First-principles data

r2SCAN+rVV10 run on Ba7Ga2Bi in Cmc21 (remark: the magnetic order is undecided) finished: maximum local magnetic moment = 0.21 Bohr magnetons, magnetic polarization J = 0.00 T, absolute spin polarisation at the Fermi level = 0.00 %, ferromagnetic stabilization energy relative to the lowest competing magnetic order = 0.0 meV per magnetic atom
r2SCAN run on B2 HfCo in Pm-3m finished: maximum local magnetic moment = 1.44 Bohr magnetons, magnetic polarization J = 0.35 T, absolute spin polarisation at the Fermi level = 63 %, ferromagnetic stabilization energy relative to the lowest competing magnetic order = 34 meV per magnetic atom